Calculations on two-step (AB) thermal ALD of W on single-crystal W(110), A = WCl5, B = Si2H6 (doses: 10 Pa for 2 s then 100 Pa for 10 s, with 5 s purges) with a mean-field microkinetic model on r2SCAN+rVV10//rev-vdW-DF2 (worse than guessing on published processes) (remark: this model missed its lab check; some by-products' volatility is assumed) yield an ALD window start temperature (temperature scan 50 to 400 °C) of 400 °C and a highest temperature of the ALD window, scanned from 50 to 400 °C of 400 °C.
With RPBE//r2SCAN+rVV10, we obtain for the removal of one surface atom as PO(g) on InP(110) + 4.1 O/nm² (adsorbed on the bare surface) (1.47 nm² cell) (remark: not checked against measurements; a rebuilt layer, which a real surface needn't reach; an upper bound) an E_removal (easiest site found, any ligands from the surface) of 3.75 eV.
With transition-state theory on RPBE with PBEsol's prefactor, we obtain for W on Ta(110)-supported pseudomorphic bilayer Ti (one adatom) (remark: not checked against measurements; the added element's arrangement is assumed) a per-path rate constant for hopping in the lowest-barrier direction at 25 °C of 1.1e+08 s⁻¹, a per-path rate constant for hopping in the lowest-barrier direction at 100 °C of 8.8e+08 s⁻¹, a per-path rate constant for hopping in the lowest-barrier direction at 250 °C of 9.8e+09 s⁻¹ and a per-path rate constant for hopping in the lowest-barrier direction at 400 °C of 3.8e+10 s⁻¹.
Calculations on a C atom (in C5H7CuO2; bonded to O and 2 C; one of 2 alike) of the adsorbed product of the step Cu(acac)2 → Cu(acac)* + acac* on bare Ir(111) (coverage 0.98 per nm²) with r2SCAN+rVV10 (remark: the product may have lower forms) yield a C–O bond length of 1.27 Å, a lower end of the C–C bond-length range of 1.40 Å, a C-C bond length (max) of 1.50 Å and a Δz above the uppermost heavy atom of the adsorbate-free surface of 4.4 Å.
Calculations on a complex of a gallium substitutional on aluminum and an aluminum vacancy in wurtzite AlN (net spin 3 μB at charge 0 and 2 μB at charge -1) with HISS (remark: from an extrapolated curve; such barriers missed their lab check, and real ones can be far lower) yield an E_b,p (classical, CC diagram, q = -1 before capture) of 1.15 eV.
With PBEsol, we obtain for the band of the umbrella of CH3 bonded to two Al (one mode per cell) at the reacting site after the step O-SiMe3* + Al2Me6 → O-Al2Me5* + SiMe4 (earlier: SiMe3(NMe2) binds at O-H and loses NMe2 as HNMe2) on (101)-oriented alpha-cristobalite SiO2 with 4.9 Q3 Si-OH surface sites per nm² (1.6 nm² cell) (remark: not checked against measurements; the product may have lower forms; rough, from few k-points) a sum of the two in-plane components of the infrared intensity per cell of 52 km/mol.
Calculations on Si-Ge bond breaking by H2O in the water-solvated SiF3-Ge(GeH3)3 cluster model of SiGe (3 further explicit waters, in pure water, associative path) with ωB97M-V/SMD//B3LYP-D4 (remark: this method missed its lab check; in ωB97M-V/SMD it lies below a neighboring minimum, so is no barrier from that side) yield a G_rel of the 3rd TS (H transfer, T = 25 °C, zero at separated reactants) of 48.2 kJ mol⁻¹.
With HSE06 on r2SCAN geometries, we obtain for a Ga atom (bonded to 4 O; 3.88 Å from the defect) at an O vacancy holding one H (charge -1; as H on metal; the missing O was bonded to 1 In and 2 Ga; nearest metals In at 1.7 Å, Ga at 1.9 Å, Ga at 1.9 Å, Ga at 3.2 Å and Ga at 3.6 Å) in amorphous oxide with a metal composition of In:Ga:Zn = 1:4:1 (remark: such values missed their lab check; a learned potential made the glass; metals trap two of the electrons, and in HSE06 such forms are almost never as stable as charge +1) a quadrupole interaction constant C_Q of the ⁷¹Ga nucleus of -22.9 MHz.
With B2GP-PLYP-D3(BJ)//ωB97X-D3(BJ), we obtain for the gas-phase ion-pair formation e⁻ + MgCp(tBu) → Mg(tBu)⁺ + Cp⁻ + e⁻ (remark: not checked against measurements) a thermodynamic threshold energy at 0 K of 7.90 eV.
With PBE0-D3(BJ)//ωB97X-D3(BJ), we obtain for the gas-phase dissociation Si(OMe)3(acac) → Si(OMe)2(acac) + OCH3 (acac: acetylacetonato) (remark: not checked against measurements) a bond cleavage energy at 0 K of 2.75 eV.
With r2SCAN+rVV10//rev-vdW-DF2, we obtain for the reaction Cu(hfac)2* → Cu(hfac)* + hfac* on Al/Cu-terminated η2-CuAl(001) (axes b < c < a) (hfac: hexafluoroacetylacetonate) (remark: the same calculation in rev-vdW-DF2 missed its lab check; it probably has a faster way to split; an earlier saddle may be higher) an E_a from the adsorbed reactant of 0.53 eV and an energy of the activated complex relative to the reactant in the gas phase of -4.92 eV.
Calculations on the etch step *GaCl + HCl(g) → *GaCl-Cl + H (on 1 P), where Cl is shared with Ga (HCl splitting its H-Cl bond; once the site has reacted with 1 HCl) on clean GaP(110) surface (1.25 nm² cell) with r2SCAN+rVV10 (remark: the saddle covers only a later part of the step) yield a q_Bader(Ga, reacting atom) at the TS of 1.25 e, a q_Bader(P, reacting atom) at the TS of -0.08 e, a q_Bader(Cl, reacting atom) at the TS of -0.65 e and a q_Bader(H, reacting atom) at the TS of -0.47 e.
With HSE06, we obtain for a titanium substitutional on hafnium in o-HfO2 [Pca21, #29] (charge +1, spin 1/2, about C1 symmetry, nucleus: Hf with 7 O at 2.09 to 2.23 Å, 2.13 Å from the atom with the most spin) (remark: a lower, rearranged state exists; the electron may be partly the host's own) a Voronoi spin population of the atom of -0.008 electrons, a PAW-sphere p spin population of the atom of -0.001 electrons and an integrated d spin density inside the atomic PAW sphere of -0.007 electrons.
Calculations on an extra Ni atom in amorphous Ta2O5 (Fermi level at mid-gap) with HSE06 on r2SCAN geometries (remark: not checked against measurements; a learned potential made the glass) yield a stable charge state q of 2 e.
Calculations on a 6-atom zinc cluster supported on the bare (10-10) surface of wurtzite ZnO (lowest form found, unreacted with the surface) with PBEsol (remark: the same calculation in r2SCAN+rVV10 missed its lab check; a larger cell may hold a lower, longer shape) yield a binding energy per atom relative to isolated adatoms (positive = bound) of 0.16 eV, a ΔE for detaching one adatom to infinite separation on the surface of 0.22 eV, a formation energy per atom with respect to bulk metal of 0.51 eV, a mean adsorption energy per atom relative to free atoms (positive = exothermic) of 1.07 eV, a fragmentation energy, N → 4 + 2 atoms, both fragments adsorbed of 0.46 eV and a fragmentation energy, N → 3 + 3 atoms, both fragments adsorbed of 1.08 eV.
With r2SCAN+rVV10, we obtain for the reaction Si-Si + HBr → Si-Br + H-Si of one molecule with one Si-Si bond in SiOₓ glass (x = 1.75, simulated as Si40O70) (lowest found in a search over such bonds) (remark: this method missed its lab check on reaction energies; the glass is a bond-switching model) a reaction energy ΔE referenced to the isolated molecule and the bare glass, negative if favorable of -0.91 eV.